Simulation summary

When Li₂TiV₂O₆ [C2/m] (double counting: following, kelvin: 600) is calculated with r2SCAN+DMFT at 600 K, the magnetic ions' share of the states at the poorer edge of the gap by DMFT, taken as 0 if there is no gap or a wide band sets it is 47 %.

When Ruddlesden-Popper Sr3Mo2O7 [I4/mmm] (double counting: following, kelvin: 600) is calculated with r2SCAN+DMFT at 600 K, the magnetic ions' share of the states at the poorer edge of the gap by DMFT, taken as 0 if there is no gap or a wide band sets it is 0.00 %.

When ZrMn₆Si₆ [P6/mmm] (double counting: fixed, kelvin: 600) is calculated with r2SCAN+DMFT at 600 K with a fixed double counting, the magnetic ions' share of the states at the poorer edge of the gap by DMFT, taken as 0 if there is no gap or a wide band sets it is 0.00 %.

We ran r2SCAN+DMFT at 600 K with a fixed double counting on Ba₅Cr₅O₁₄ [P3̄m1] (double counting: fixed, kelvin: 600) and found that its magnetic ions' share of the states at the poorer edge of the gap by DMFT, taken as 0 if there is no gap or a wide band sets it is 0.00 %.